Al₂Rh₁₃ (space group P1̄) by DFT-r2SCAN => formation energy -0.3 eV atom⁻¹
AsBrCa₂ (space group C2/c) by r2SCAN+rVV10 => formation energy -1.8 eV atom⁻¹